Calculated properties

Within DFT-HSE06, Sr3Ga3TaSi2O14 [P321] is found to have a ΔH_f of -2.78 eV per atom.

Within DFT-r2SCAN, lacunar spinel GaNb4S8 is found to have a ΔH_f of -1.20 eV per atom.

langasite (La3Ga5SiO14) [P3, #143] was studied in r2SCANh, where its ΔH_f equals -2.83 eV per atom.

Within DFT-r2SCAN, Ta3Te2 [I4/mmm, #139] is found to have a ΔH_f of -0.28 eV per atom.

Within DFT-r2SCAN, ordered Zr0.25Ti0.75N [Cmmm, #65] is found to have a ΔH_f of -1.90 eV per atom.

BeGe2MgP4 [I-4, #82] was studied in DFT-HSE06, where its ΔH_f equals -0.32 eV per atom.

Within r2SCAN+rVV10, In5S8Tl [Cm, #8] is found to have a ΔH_f of -0.76 eV per atom.

Within DFT-r2SCAN, Lu3Pd4 [R-3, #148] is found to have a ΔH_f of -0.97 eV per atom.

Within rev-vdW-DF2, Bi2ClLuO4 [P4/mmm, #123] is found to have a ΔH_f of -2.16 eV per atom.

Within DFT-r2SCAN, NiPd2Sn4 [R-3m, #166] is found to have a ΔH_f of -0.31 eV per atom.

Within r2SCAN+U, CeMnO6Te [P-31c, #163] is found to have a ΔH_f of -2.26 eV per atom.

Within r2SCAN+rVV10, ordered Hg0.8Zn0.2S [R3m, #160] is found to have a ΔH_f of -0.33 eV per atom.

Ca4Ir2O9 [C2/m, #12] was studied in DFT-r2SCAN, where its ΔH_f equals -2.05 eV per atom.

ordered LiTa0.25Nb0.75O3 [R3, #146] was studied in DFT-HSE06, where its ΔH_f equals -2.69 eV per atom.

Within DFT-r2SCAN, BaGeO9Si3 [P-6c2, #188] is found to have a ΔH_f of -2.87 eV per atom.

Within DFT-r2SCAN, FeIrO4 [I41md, #109] is found to have a ΔH_f of -1.18 eV per atom.

Within r2SCAN+rVV10, ordered Ta2Se0.5S0.5 [P4mm, #99] is found to have a ΔH_f of -0.61 eV per atom.

IrLa4Ni3 [Pmm2, #25] was studied in DFT-r2SCAN, where its ΔH_f equals -0.41 eV per atom.

Within DFT-r2SCAN, MnOs [Pm-3m] is found to have a ΔH_f of -0.05 eV per atom.

Fe2Co3Ga [P-62m] was studied in DFT-r2SCAN, where its ΔH_f equals -0.01 eV per atom.

3R-calcium digermanide was studied in optB86b-vdW, where its ΔH_f equals -0.55 eV per atom.

B6O18RhSr6Y [R-3, #148] was studied in DFT-HSE06, where its ΔH_f equals -2.83 eV per atom.

GaHf2Si [Amm2, #38] was studied in DFT-r2SCAN, where its ΔH_f equals -0.75 eV per atom.

Mg3S2Se [P-3m1, #164] was studied in DFT-r2SCAN, where its ΔH_f equals -1.60 eV per atom.

Within DFT-r2SCAN, ordered ZnSn0.5Ge0.5N2 [Pmn21, #31] is found to have a ΔH_f of -0.20 eV per atom.

Ru5V4Zn [P4/mmm, #123] was studied in DFT-r2SCAN, where its ΔH_f equals -0.35 eV per atom.

Within vdW-DF-cx, Al3AuHf2 [R-3m, #166] is found to have a ΔH_f of -0.54 eV per atom.

AlCu5Pt4 [P-1, #2] was studied in DFT-r2SCAN, where its ΔH_f equals -0.38 eV per atom.

Within r2SCAN+rVV10, Ruddlesden–Popper Ba3O7Zr2 is found to have a ΔH_f of -3.55 eV per atom.

CaGeTe2 [Pm, #6] was studied in r2SCAN+rVV10, where its ΔH_f equals -0.95 eV per atom.

Within r2SCAN+U, MnO6Sn2 [P42/mnm, #136] is found to have a ΔH_f of -1.89 eV per atom.

Within r2SCAN+rVV10, Bi2In5Te [Cm, #8] is found to have a ΔH_f of -0.09 eV per atom.